* La3Sc2Ge3 (P4/mmm), (001) surface: r²SCAN specific surface energy 0.67 J/m²
* 2H-PbI2 (P-3m1), (10-13) surface: rev-vdW-DF2 specific surface energy 0.20 J/m²
* Sr2MgZnF8 (Cm): r²SCAN+rVV10 magnetic moment per atom 0.00 Bohr magnetons per atom
* NaGa4 (I4/mmm), (101) surface: r²SCAN workfunction 3.28 eV
* ZnCl2 (No. 164): r²SCAN+rVV10 formation energy -1.41 eV atom⁻¹; vs experimental value: ZnCl2 (ZnCl2 type): formation enthalpy -415 kJ/mol
* Be incorporated into Al26Ga10N36: HSE06 multiphonon capture (equal parabolas, linear coupling) plus radiative capture log10 of the hole-capture rate coefficient -4.62 cm³/s
* Sn2Ta2C (No. 164): GGA-PBEsol calculated density 11.21 g/cm^3, DOS(EF) 0.44 per eV per atom
* Ga2NiLu (No. 63): r²SCAN calculated density 9.54 g/cm^3, energy above the lowest-energy combination of other phases -44 meV/atom, cohesive energy per atom 4.35 eV atom⁻¹, DOS(EF) 0.33 per eV per atom
* Al4EuLa (No. 216): r²SCAN cell volume per atom 22.0 Å³/atom
* Hg3Cu2Ni2Ti4 (No. 139): r²SCAN (remark: the magnetic order is undecided) maximum local magnetic moment 0.65 Bohr magnetons, saturation magnetisation μ_0M_s 0.00 T, spin polarization ratio at the Fermi energy (absolute value) 0.0 %, magnetic energy difference ΔE = E_other − EFM (lowest-energy other order) -2 meV per magnetic atom
* TlRh3B2 (No. 166): r²SCAN+rVV10 magnetic moment per atom 0.00 Bohr magnetons per atom
* CdI2 (No. 14): r²SCAN+rVV10 calculated density 4.95 g/cm^3, energy above the lowest-energy combination of other phases 46 meV/atom, cohesive energy per atom 2.08 eV atom⁻¹; vs experimental value: CdI2 (phase not stated): cohesive energy 126.4 kcal/mol (298 K); CdI2 (α, hexagonal): density 5.67 g/cm³ (303 K)